Calculated properties

r2SCAN+rVV10 gives Mo(110) with 25% of its top-layer atoms replaced by Pd (remark: the added element's arrangement is assumed) a d-band center position of Mo in the first atomic layer, with EF as zero of -0.23 eV and a d-band center position of Pd in the first atomic layer, with EF as zero of -2.75 eV.